vdW-DF2 predicts that tetragonal TaMoIr$_2$ intermetallic (P4/mmm) has an average DOS within approximately ±0.4 eV of the Fermi level of 0.878 states/eV per atom.

r2SCAN-L gives CuSn4 (Ccce) an E$_{form}$ of 0.12 eV atom⁻¹.

rVV10 gives monoclinic Mo$_3$VSe$_7$Te (Cm) an average DOS within approximately ±0.4 eV of the Fermi level of 0.475 states/eV per atom.

HSE12 predicts that a free-standing 2D crystal of PdGeSe$_4$ has an electron affinity (EA) of 5.00 eV.

HSE03 predicts that the (100) face of tetragonal zirconium sulfide (ZrS) (P4/nmm) (5.4-Å-thick slab) has a calculated energy band gap of 0.00 eV. As measured, bulk ZrS (NaCl type, Fm-3m) has a band gap of 0 eV (a metal, no gap).

r2SCAN-L predicts that rhombohedral Sc$_4$NiCu$_2$Ga intermetallic (R-3m) (remark: doubtful: it includes the strain energy of another functional's geometry) has an E$_{form}$ of -0.42 eV atom⁻¹.

PBEsol+D3(BJ) gives CaZnCdTeO6 (R3) an average electron effective mass of 0.29 m_e.

SevenNet-l3i5 (machine-learned potential) gives Li12BiSb3 (Imm2) a highest Γ-point phonon frequency of the simulation cell of 399.6 cm⁻¹ and a ΔE$_{mix}$ vs. P63/mmc Li$_3$Bi and P63/mmc Li$_3$Sb of 0.625 meV atom⁻¹.

MACE-MPA-0 (machine-learned potential) predicts that the (001) face of cubic neptunium selenide (NpSe) (Fm-3m) (11.4-Å-thick slab) has a surface formation energy of 0.70 J/m^2.

GGA-PBEsol predicts that a neutral barium vacancy (VBa) in cubic barium ruthenium aluminum oxide (Ba$_2$RuAlO$_6$) (Fm-3m) (30-atom simulation cell) (remark: not the ground state; doubtful: the moment doesn't fit the electron count, so bands are partly filled on this k-mesh) has an average DOS within approximately ±0.4 eV of the Fermi level of 0.397 states/eV per atom, a spin polarisation near the Fermi level of 37.09 %, a total spin moment per cell of 6.369 μ_B and a maximum local spin moment of 1.145 μ_B.

r²SCAN gives tungsten on the niobium site (WNb) in cubic perovskite BaNbO$_3$ (Pm-3m) (substituted fraction x = 1/7) a unit-cell parameter a of 4.091 angstrom, an average of the 6 shortest interatomic distances from the doping site of 2.022 angstrom and a change in average atomic volume of -0.638 %.

r2SCAN-L gives a neutral mercury antisite on the zinc site (HgZn) (site 3 of 3) in rhombohedral cadmium mercury zinc telluride (CdHg$_3$Zn$_3$Te$_7$) (R3m) (vs. pure elements, 42 atoms/cell) (remark: doubtful: it includes the strain energy of another functional's geometry) a ΔE$_f$ of 0.77 eV.

GGA-PBEsol predicts that orthorhombic zirconium titanium nitride (ZrTiN) (Pmn2$_1$) has an average DOS within approximately ±0.2 eV of the Fermi level of 0.507 states/eV per atom, a shear modulus (VRH average) of 104.3 GPa, a Young's modulus (Voigt–Reuss–Hill average) of 265.9 GPa, a ν$_{VRH}$ of 0.275, a longitudinal wave speed c$_L$ in a polycrystal of 7.425 km s⁻¹ and a speed of sound (shear waves, polycrystal) of 4.136 km s⁻¹.

r²SCAN gives the (10-10) face of rhombohedral lanthanum silver aluminum germanide (LaAgAl$_4$Ge$_2$) (R-3m) (4.9-Å-thick slab) an average DOS within approximately ±0.2 eV of the Fermi level of 0.582 states/eV per atom.

GGA-PBEsol gives the XA-type Mn$_2$CoGa (110) surface (6.0-Å-thick slab) (remark: doubtful) an avg. NN distance r$_{NN}$ of 2.384 angstrom, a slab thickness d between the centres of the outermost atoms of 4.524 angstrom and a min. internuclear distance of 2.320 angstrom.

HSE predicts that tetragonal molybdenum phosphide (Mo$_2$P) (I4/mcm) has a volume of 13.7 Å3/atom.